Simulation summary

Ta→Al substitution (Ta in place of Al) at the Σ3 (112)[11̄0] symmetric tilt GB in CsCl-structure RhAl, one segregated atom for every 0.87 nm² of boundary | RPBE (remark: not checked against measurements) | change in Griffith work of interfacial separation per solute atom (Rice-Wang, negative if embrittling), solute kept at the site where cleavage finds it 0.60 eV
Si at the Σ19 (116) symmetric tilt grain boundary about [11̄0] in bcc W, one segregated atom for every 0.62 nm² of boundary | GGA-PBEsol (remark: only its sign in r2SCAN was checked against measurements) | Rice-Wang change in cleavage work per impurity atom (negative when embrittling), impurity at its minimum-energy site on either cleaved surface -0.59 eV